First-principles data

Cs₂CdSnO₄ (I-4, #82) | r²SCAN | total magnetic moment per atom: 0.00 Bohr magnetons per atom